| compound | case | theory | result |
|---|---|---|---|
| intermediate in the aqueous cleavage of the Si-O bond of SiH2(OSiH3)-OSiH3 (a cluster model of hydrogen silsesquioxane) by acid hydrolysis with H3O⁺ | 3 further explicit waters, etchant at 1 mol/L, associative path; at this point: adduct | ωB97M-V/SMD//B3LYP-D4 | Si-O Wiberg bond order (bond to the leaving group) 0.35; partial charge on the central Si from IAO population analysis 1.34 e; IAO charge q(O) of the leaving atom -0.85 e |
| the third transition state in the aqueous cleavage of the Si-O bond of SiF3-OSi(OH)3 (a cluster model of SiO2) by HF with H3O⁺ | 3 further explicit waters, etchant at 1 mol/L, its parts already together, associative path; at this point: H transfer | ωB97M-V/SMD//B3LYP-D4 | Si-O Wiberg bond order (bond to the leaving group) 0.43; partial charge on the central Si from IAO population analysis 2.00 e; IAO charge q(O) of the leaving atom -0.91 e |
| third intermediate in the aqueous cleavage of the Si-O bond of Si(OH)3-OAl(OH)2(H2O) (a cluster model of a silicate of Al) by water (helped by H3PO4) | 3 further explicit waters, etchant at 1 mol/L, associative path; at this point: adduct | ωB97M-V/SMD//B3LYP-D4 | Si-O Wiberg bond order (bond to the leaving group) 0.36; partial charge on the central Si from IAO population analysis 1.88 e; IAO charge q(O) of the leaving atom -0.87 e |
| first intermediate in the aqueous cleavage of the Si-O bond of Si(OH)3-OSi(OH)3 (a cluster model of SiO2) by HF with H3O⁺ | 3 further explicit waters, etchant at 1 mol/L, its parts already together, associative path; at this point: adduct | ωB97M-V/SMD//B3LYP-D4 | Si-O Wiberg bond order (bond to the leaving group) 0.67; partial charge on the central Si from IAO population analysis 1.95 e; IAO charge q(O) of the leaving atom -1.02 e; Wiberg bond order of the new Si–F bond 0.52 |
| first transition state in the aqueous cleavage of the Si-O bond of Si(OH)3-OAl(OH)3⁻ (a cluster model of a silicate of Al) by water | 3 further explicit waters, in pure water, associative path; at this point: Si-O forms and 2 H transfers | ωB97M-V/SMD//B3LYP-D4 | Si-O Wiberg bond order (bond to the leaving group) 0.65; partial charge on the central Si from IAO population analysis 1.86 e; IAO charge q(O) of the leaving atom -1.01 e; Si-O WBO (bond being formed) 0.50 |
| first transition state (TS1) in the aqueous reaction of F⁻ with Si(OH)$_{2}$F-OSi(OH)$_{3}$ (SiO$_{2}$ model cluster, Si-O scission) | 3 further explicit waters, etchant at 1 mol/L, associative path; at this point: Si-F forms | ωB97M-V/SMD//B3LYP-D4 | Si-O Wiberg bond order (bond to the leaving group) 0.70; partial charge on the central Si from IAO population analysis 1.96 e; IAO charge q(O) of the leaving atom -1.03 e; Si-F WBO (bond being formed) 0.22 |
| first transition state in the aqueous cleavage of the Si-O bond of Si(OH)3-OH by H3PO4 with H3O⁺ | 3 further explicit waters, etchant at 1 mol/L, its parts already together, associative path; at this point: Si-O forms | ωB97M-V/SMD//B3LYP-D4 | Si-O Wiberg bond order (bond to the leaving group) 0.54; partial charge on the central Si from IAO population analysis 1.93 e; IAO charge q(O) of the leaving atom -0.73 e; Si-O WBO (bond being formed) 0.21 |
| first activated complex formed as H$_{3}$PO$_{4}$ splits the silicon–oxygen bond of Si(OSiH$_{3}$)$_{2}$(OH)-OSiH$_{3}$ (a cluster mimicking SiO$_{2}$) in aqueous solution | 3 further explicit waters, etchant at 1 mol/L, associative path; at this point: Si-O forms and 2 H transfers | ωB97M-V/SMD//B3LYP-D4 | Si-O Wiberg bond order (bond to the leaving group) 0.46; partial charge on the central Si from IAO population analysis 1.87 e; IAO charge q(O) of the leaving atom -0.91 e; Si-O WBO (bond being formed) 0.43 |
| the first intermediate in the aqueous cleavage of the Si-O bond of Si(NH2)3-OSiH3 (a cluster model of silicon oxynitride) by water | 3 further explicit waters, in pure water, associative path; at this point: adduct | ωB97M-V/SMD//B3LYP-D4 | Si-O Wiberg bond order (bond to the leaving group) 0.61; partial charge on the central Si from IAO population analysis 1.77 e; IAO charge q(O) of the leaving atom -1.03 e |
| second transition state in the aqueous cleavage of the Si-O bond of Si(OH)3-OAs(OH)2 (a cluster model of arsenic-doped oxide) by HF2⁻ | 3 further explicit waters, etchant at 1 mol/L, associative path; at this point: H transfer | ωB97M-V/SMD//B3LYP-D4 | Si-O Wiberg bond order (bond to the leaving group) 0.45; partial charge on the central Si from IAO population analysis 1.90 e; IAO charge q(O) of the leaving atom -0.85 e |
| the second transition state in the aqueous cleavage of the Si-O bond of SiF2-O in the ring SiF2O(SiH2O) (a cluster model of strained SiO2) by HF2⁻ | 3 further explicit waters, etchant at 1 mol/L, associative path; at this point: 2 H transfers | ωB97M-V/SMD//B3LYP-D4 | Si-O Wiberg bond order (bond to the leaving group) 0.52; partial charge on the central Si from IAO population analysis 1.96 e; IAO charge q(O) of the leaving atom -1.09 e |
| the third transition state in the aqueous cleavage of the Si-O bond of Si(OSiH3)2F-OSiH3 (a cluster model of SiO2) by HF2⁻ | 3 further explicit waters, etchant at 1 mol/L, associative path; at this point: Si-O breaks | ωB97M-V/SMD//B3LYP-D4 | Si-O Wiberg bond order (bond to the leaving group) 0.09; partial charge on the central Si from IAO population analysis 1.96 e; IAO charge q(O) of the leaving atom -0.90 e |